According to HSE06, Se_P in neptunium monophosphide (NpP) [Fm-3m] (6.25% Se-doped) has a net magnetic moment of the simulation cell (spin only) of 61.36 Bohr magnetons and a largest on-site spin moment of 3.489 Bohr magnetons.
According to MS0, Zn_Al (site 1 of 2) in AlScYN3 [P3m1] (1 out of 8) (remark: doubtful) has a net magnetic moment of the simulation cell (spin only) of 0.936 Bohr magnetons.